DFT results

dangling bond of C3≡Si• type near the Al$_2$O$_3$/4H-SiC(0001) interface, 0.9 Å into the 4H-SiC from interface 1, the Si face, (0001), of 4H-SiC against Al2O3, total charge -1, reaction: among the atoms of Si-H + H in a bond of the channel, a step that breaks C-H, Si-H, O-Al and Al-O and forms Si-C, Si-H, O-Al, Al-O, Al-H, Al-O, O-Al and Al-H
functional: HISS
remark: one path at one site in one model; a more direct path may be much lower; more than one step, with one saddle converged; not checked against measurements
energy of the transition state relative to the neutral dangling bond alone, H2 in the gas and an electron at the conduction edge of 4H-SiC: 2.46 eV